{"formula": "Zr-Pt-Zn compound Zr4PtZn", "sg": "No. 12", "case": "(100) slab, 5.4 Å film", "xc": "PBEsol", "DOS near EF (about ±0.2 eV) [states/eV per atom]": 1.465}
{"formula": "ordered WGe0.5Si1.5", "sg": "No. 71", "case": "(010) slab, 11.9 Å film", "xc": "PBEsol", "DOS near EF (about ±0.2 eV) [states/eV per atom]": 0.536}
{"formula": "Pt2CuAl", "sg": "I4/mmm", "case": "(100) surface, 8.0 Å film", "xc": "SOGGA", "DOS near EF (about ±0.2 eV) [states/eV per atom]": 0.451}
{"formula": "hafnium molybdenum silicide HfMoSi4", "sg": "No. 123", "case": "(110) slab, 4.5 Å film", "xc": "HSE06", "DOS near EF (about ±0.2 eV) [states/eV per atom]": 0.318}
{"formula": "Ti2TaFe", "sg": "P4/mmm", "case": "(110) surface, 12.6 Å film", "xc": "BEEF-vdW", "DOS near EF (about ±0.2 eV) [states/eV per atom]": 0.849}
{"formula": "Cr-Mn compound Cr2Mn", "sg": "No. 164", "case": "(10-11) slab, 9.9 Å film", "xc": "PBEsol", "DOS near EF (about ±0.2 eV) [states/eV per atom]": 1.312}
{"formula": "Ti-V-Mo compound Ti2VMo2", "case": "(0001)-cut slab, about 14 Å thick (on the ordered crystal's own axes), with Sc for the outermost Ti", "xc": "PBEsol", "DOS near EF (about ±0.2 eV) [states/eV per atom]": 1.110}
{"formula": "platinum boride PtB", "sg": "No. 164", "case": "(11-20) slab, 6.1 Å film", "xc": "HISS+SOC", "DOS near EF (about ±0.2 eV) [states/eV per atom]": 0.171}
{"formula": "LaRu2Ge2", "sg": "I4/mmm", "case": "(100) surface, 8.5 Å film", "xc": "r2SCAN", "DOS near EF (about ±0.2 eV) [states/eV per atom]": 0.819}
{"formula": "SnAs", "sg": "P63/mmc", "xc": "PBEsol+D3(BJ)", "DOS near EF (about ±0.2 eV) [states/eV per atom]": 0.270, "average vF [10⁵ m/s]": 9.920}
{"formula": "BaFeP", "sg": "P4/nmm", "case": "(100) surface, 9.5 Å film", "xc": "TM", "DOS near EF (about ±0.2 eV) [states/eV per atom]": 1.030}
{"formula": "ordered Sr0.5Ca2.5Zn2", "sg": "No. 123", "case": "(110) slab, 10.4 Å film", "xc": "PBEsol", "remark": "doubtful", "DOS near EF (about ±0.2 eV) [states/eV per atom]": 0.982}
{"formula": "KAgF5", "sg": "C2/m", "case": "(100) surface, 12.7 Å film", "xc": "r2SCAN", "DOS near EF (about ±0.2 eV) [states/eV per atom]": 0.068}
{"formula": "Y3Sb2Se", "sg": "No. 164", "case": "(11-20) slab, 8.5 Å film", "xc": "PBEsol", "DOS near EF (about ±0.2 eV) [states/eV per atom]": 0.414}
{"formula": "Pd-Cu-Ga compound Pd2Cu3Ga8", "sg": "No. 65", "case": "(010) slab, 18.4 Å film", "xc": "r2SCAN", "remark": "doubtful", "DOS near EF (about ±0.2 eV) [states/eV per atom]": 0.271}
{"formula": "Pt2TaSSe5", "sg": "No. 8", "case": "two-dimensional structure, 1 layer", "xc": "HSE06+D3(BJ)", "DOS near EF (about ±0.2 eV) [states/eV per atom]": 0.319}
{"formula": "EuFe2Si2", "sg": "I4/mmm", "xc": "PBEsol", "remark": "doubtful", "DOS near EF (about ±0.2 eV) [states/eV per atom]": 1.509, "spin polarization near the Fermi level [%]": 65.95, "largest atomic spin magnetic moment [Bohr magnetons]": 6.593}
{"formula": "Ta3Au", "sg": "P4/mmm", "xc": "r2SCAN", "DOS near EF (about ±0.2 eV) [states/eV per atom]": 0.864, "average vF [10⁵ m/s]": 3.769}
{"formula": "aluminum silicide Al12Si", "sg": "No. 204", "case": "(001) slab, 11.4 Å film", "xc": "r2SCAN+D3(BJ)", "DOS near EF (about ±0.2 eV) [states/eV per atom]": 0.399}
{"formula": "Mg-Y-Rh compound MgYRh", "sg": "No. 189", "xc": "optB88-vdW", "DOS near EF (about ±0.2 eV) [states/eV per atom]": 0.576}
{"formula": "titanium tantalum germanide Ti2TaGe", "sg": "No. 123", "case": "(110) slab, 4.7 Å film", "xc": "r2SCAN", "DOS near EF (about ±0.2 eV) [states/eV per atom]": 1.280}
{"formula": "Mn-Fe-Ni compound MnFe2Ni3", "sg": "No. 129", "case": "(101) slab, 9.9 Å film", "xc": "PBEsol", "DOS near EF (about ±0.2 eV) [states/eV per atom]": 1.168, "spin polarization near the Fermi level [%]": -13.03, "largest atomic spin magnetic moment [Bohr magnetons]": 3.636}
{"formula": "zirconium niobium molybdenum nitride ZrNb2MoN4", "sg": "No. 156", "case": "(11-20) slab, 7.5 Å film", "xc": "HSE06", "DOS near EF (about ±0.2 eV) [states/eV per atom]": 0.260}
{"formula": "Sr-Mg-Au-Ga compound SrMg2AuGa", "sg": "No. 107", "case": "(100) slab, 4.4 Å film", "xc": "PBEsol", "DOS near EF (about ±0.2 eV) [states/eV per atom]": 0.639}
{"formula": "AuAsTe", "sg": "No. 12", "case": "(100) slab, 17.7 Å film", "xc": "MS0", "remark": "doubtful", "DOS near EF (about ±0.2 eV) [states/eV per atom]": 0.342}
{"formula": "MnIr5", "case": "(010) film, about 11 Å thick, with Co for the outermost Ir", "xc": "r2SCAN", "DOS near EF (about ±0.2 eV) [states/eV per atom]": 0.700, "spin polarization near the Fermi level [%]": 0.30, "largest atomic spin magnetic moment [Bohr magnetons]": 3.483}
{"formula": "Pt-Bi compound PtBi2", "sg": "No. 58", "case": "(100) slab, 11.2 Å film", "xc": "r2SCAN", "DOS near EF (about ±0.2 eV) [states/eV per atom]": 0.383}
{"formula": "zirconium oxide Zr2O", "case": "(010)-cut slab, about 8 Å thick, with Sn for the outermost Zr", "xc": "HSE06", "DOS near EF (about ±0.2 eV) [states/eV per atom]": 0.316}
{"formula": "Ga-Bi compound GaBi2", "sg": "No. 139", "case": "(100) slab, 9.3 Å film", "xc": "PBEsol", "DOS near EF (about ±0.2 eV) [states/eV per atom]": 0.539}
{"formula": "hafnium nitride HfN", "case": "(11-20)-cut slab, about 8 Å thick", "xc": "PBEsol", "DOS near EF (about ±0.2 eV) [states/eV per atom]": 0.331}
{"formula": "cerium cobalt germanide CeCoGe3", "sg": "No. 107", "case": "(100) slab, 4.3 Å film", "xc": "optPBE-vdW", "DOS near EF (about ±0.2 eV) [states/eV per atom]": 1.315}
{"formula": "Co-Pt compound CoPt3", "sg": "No. 47", "case": "(110) slab, 8.8 Å film", "xc": "PBEsol+SOC", "DOS near EF (about ±0.2 eV) [states/eV per atom]": 1.350, "largest atomic spin magnetic moment [Bohr magnetons]": 2.010, "maximum magnitude of the site-projected orbital moment [Bohr magnetons]": 0.101}